DFT results

Within r2SCAN+rVV10, the 180° domain wall on (31-40) in wurtzite ZnO (an IDB* with a kink every 3½ cells, whose step moves those kinks) (remark: not checked against measurements; small changes of the gap are unreliable) is found to have a calculated band-gap energy (of a single domain, on the supercell's k-mesh) of 1.21 eV, a calculated band-gap energy (with the walls, on the supercell's k-mesh) of 1.21 eV, a VBM energy measured from the VBM of a single domain of 0.03 eV and an Ec − Ec(single domain) of 0.03 eV.
o-ZrO2 (Pca2₁, polar) with 3.12% of O sites vacant and uncompensated ((111)-oriented film, 0% biaxial strain, Zr32O62 supercell) was studied in DFT-PBEsol (remark: not checked against measurements), where its calculated band-gap energy (counting any defect levels) equals 1.28 eV.
the rock-salt phase of Al0.67Sc0.33N containing 12.5 at.% Ca (cation basis) with a compensating N-site vacancy fraction of 4.17% (σ = 0, single SQS configuration, Al26Sc16Ca6N46) was studied in DFT-PBEsol (remark: the same calculation in HSE06 missed its lab check), where its calculated band-gap energy (counting any defect levels) equals 1.11 eV.
polar orthorhombic (Pca21) ZrO2 with Gd on 3.12% of the cation sites and Ta on 3.12% of the cation sites (stress-free, one quasi-random Zr30GdTaO64 cell, uniform polarization reversal with oxygen crossing the cation planes, through Pbcm) was studied in HSE06 on r2SCAN+rVV10 geometries (remark: 4f levels left out), where its calculated band-gap energy (at the transition state) equals 5.28 eV.
a 3-monolayer-thick MoSe2 film stacked AbA/BcB/AbA (stacking listed bottom to top, anions in uppercase) was studied in HSE06 on r2SCAN+rVV10 geometries (remark: not checked against measurements), where its calculated band-gap energy equals 1.62 eV.
Within DD-PBE0 on r2SCAN+rVV10 geometries, rutile-structured TiO2 with Ti-site Ge substitution (1 in 8 f.u.) (biaxially strained (110) film, ε = +2%, space group C2/m) (remark: not checked against measurements; for one orientation of the dopants) is found to have a calculated band-gap energy of 3.09 eV.
polar Pca2₁ orthorhombic ZrO2 ((001) thin film under -3% biaxial strain) was studied in DFT-PBEsol (remark: not checked against measurements), where its calculated band-gap energy equals 3.74 eV.
wurtzite AlN with Ca on 4.17% of the cation sites and Zr on 4.17% of the cation sites (stress-free, one quasi-random Al44Ca2Zr2N48 cell) was studied in HSE06 on r2SCAN+rVV10 geometries (remark: this method missed its lab check), where its calculated band-gap energy (counting any defect levels) equals 4.71 eV.
monoclinic (P21/c) ZrO2 with Y on 6.25% of the cation sites, Gd on 6.25% of the cation sites and compensating vacancies on 3.12% of the O sites (stress-free, one quasi-random Zr28Y2Gd2O62 cell) was studied in r2SCAN+rVV10 (remark: not checked against measurements; 4f levels left out), where its calculated band-gap energy (counting any defect levels) equals 3.99 eV.
Within DFT-r2SCAN, wurtzite GaN alloyed with Sc at 33.3% of the cation sites ((0001) film, in-plane biaxial strain -1%, a single quasi-random Ga32Sc16N48 configuration) (remark: the same calculation in HSE06 missed its lab check) is found to have a calculated band-gap energy (counting any defect levels) of 3.07 eV.
Within r2SCAN+rVV10, tetragonal (P42/nmc) HfO2 with Si on 6.25% of the cation sites (clamped to the polar phase's (111) plane at 0% biaxial strain, in its own lowest orientation, one quasi-random Hf30Si2O64 cell) (remark: not checked against measurements; the tetragonal cell is distorted, and is tetragonal only on average) is found to have a calculated band-gap energy (counting any defect levels) of 5.10 eV.
ZrO2 (polar orthorhombic, No. 29) doped with Ga on 6.25% of cation sites and F on 3.12% of anion sites (stress-free, one Zr30Ga2O62F2 SQS, homogeneous ferroelectric reversal along the tetragonal-mediated path) was studied in HSE06 on r2SCAN+rVV10 geometries, where its calculated band-gap energy (at the transition state) equals 5.69 eV.
manganese-doped HfO2, monoclinic P21/c polymorph, 9.38% cation-site substitution, 4.69% of O sites vacant as compensation (σ = 0, single SQS configuration, Hf29Mn3O61) was studied in HSE06 on r2SCAN+rVV10 geometries (remark: not checked against measurements), where its calculated band-gap energy (counting any defect levels) equals 3.30 eV.
wurtzite Al0.67Sc0.33N with Ca on 2.08% of the cation sites and O on 2.08% of the anion sites (stress-free, one quasi-random Al31Sc16CaN47O cell) was studied in r2SCAN+rVV10 (remark: the same calculation in HSE06 missed its lab check), where its calculated band-gap energy (counting any defect levels) equals 3.76 eV.
Within DFT-HSE06, P42/nmc-phase HfO2 with 12.5% Gd and 6.25% Ti cation substitution, compensated by vacancies on 3.12% of the O sites (σ = 0, single SQS configuration, Hf26Gd4Ti2O62) (remark: not checked against measurements; the tetragonal cell is distorted, and is tetragonal only on average; nearer to cubic than to tetragonal; 4f levels left out) is found to have a calculated band-gap energy (counting any defect levels) of 4.82 eV.
Within HSE06 on r2SCAN+rVV10 geometries, antipolar orthorhombic (Pbca) ZrO2 with La on 12.5% of the cation sites, Ce on 6.25% of the cation sites and compensating vacancies on 3.12% of the O sites (stress-free, one quasi-random Zr26La4Ce2O62 cell) (remark: not checked against measurements; the antipolar phase is strongly distorted) is found to have a calculated band-gap energy (counting any defect levels) of 3.56 eV.
a 5-layer stack of WSe2 in AbA CaC AbA BaB AbA stacking (stacking listed bottom to top, anions in uppercase) was studied in HSE06 on r2SCAN+rVV10 geometries (remark: not checked against measurements), where its calculated band-gap energy equals 1.62 eV.
Within DFT-PBEsol, praseodymium-doped HfO2 in the polar Pca2_1 phase, Pr on 12.5% of cation sites with compensating V_O on 3.12% of O sites (σ = 0, single SQS configuration, Hf28Pr4O62) (remark: not checked against measurements; the polar phase is strongly distorted; 4f levels left out) is found to have a calculated band-gap energy (counting any defect levels) of 3.93 eV.
Er-doped antipolar orthorhombic Pbca HfO2 with 18.8% Er on the cation sites and 4.69% charge-compensating O vacancies on the O sites (σ = 0, single SQS configuration, Hf26Er6O61) was studied in HSE06 on r2SCAN+rVV10 geometries (remark: not checked against measurements; a more distorted form of the stress-free antipolar phase is lower; 4f levels left out), where its calculated band-gap energy (counting any defect levels) equals 5.57 eV.
barium-doped HfO2 in the polar Pca2_1 phase, Ba on 3.12% of cation sites with compensating V_O on 1.56% of O sites ((111) film, biaxial strain ε = -2%, one Hf31BaO63 quasirandom cell, lowest-lying unconstrained +P to −P path found, 32 f.u.) was studied in HSE06 on r2SCAN+rVV10 geometries, where its calculated band-gap energy (at the transition state) equals 5.60 eV.
Within HSE06 on r2SCAN+rVV10 geometries, polar orthorhombic (Pca21) ZrO2 with In on 6.25% of the cation sites and compensating vacancies on 1.56% of the O sites ((001) film at 0% biaxial strain, one quasi-random Zr30In2O63 cell) (remark: not checked against measurements) is found to have a calculated band-gap energy (counting any defect levels) of 4.96 eV.
Within HSE06 on r2SCAN+rVV10 geometries, P42/nmc ZrO2 containing 1.56% uncompensated V_O per O site (lattice-matched to the (001) plane of the polar phase at +2% biaxial strain, in its own lowest-energy orientation, Zr32O63 supercell) (remark: not checked against measurements; the tetragonal cell is distorted, and is tetragonal only on average) is found to have a calculated band-gap energy (counting any defect levels) of 2.43 eV.
rutile TiO2 (epitaxial (111) film with 50% of the strain needed to match MoO2, C2/c symmetry) was studied in DFT (LDA) (remark: not checked against measurements), where its calculated band-gap energy equals 1.91 eV.
w-Al0.75Sc0.25N with 6.25% Ge and 2.08% compensating vacancies on the cation sublattice (σ = 0, single SQS configuration, Al32Sc12Ge3N48) was studied in DFT-PBEsol (remark: the same calculation in HSE06 missed its lab check), where its calculated band-gap energy (counting any defect levels) equals 2.59 eV.